near-interface nitrogen vacancy in the hBN/monolayer WSe2 heterostructure, 1.9 Å into the h-BN from interface 1
functional: HSE06+D3(BJ)
remark: one site in one model; includes a wider rearrangement of the stack; this method missed its lab check
energy separation from the monolayer WSe2 VBM up to the (+1/0) transition level: 1.67 eV

an O vacancy near the interface of amorphous HfO2 on monolayer WSe2, 2.0 Å into the amorphous HfO2 from interface 1, at a site bonded to 3 Hf
functional: HSE06+D3(BJ)
remark: one site in one model; a metastable level; this method missed its lab check
energy separation from the monolayer WSe2 VBM up to the (+1/0) transition level: 1.61 eV
(+1/0) defect level below EC of 1L WSe2: 0.14 eV
E(+1/0) − EV, with EV of amorphous HfO2: 3.96 eV
thermodynamic transition level (+1/0), energy below the conduction band minimum of amorphous HfO2: 1.59 eV

oxygen-vacancy–hydrogen complex near the interface of amorphous-Al2O3-capped monolayer WSe2, a-Al2O3 side of interface 1, d = 1.7 Å
functional: TASK
remark: one site in one model; one charge is only metastable; the passivant doesn't stay bonded at the defect; a nearby site is lower; a lower state of another sort isn't counted; includes a wider rearrangement of the stack; an unsure charge correction; its depth differs with its charge; the same calculation in HSE06 missed its lab check
energy separation from the monolayer WSe2 VBM up to the (+3/+1) transition level: -1.03 eV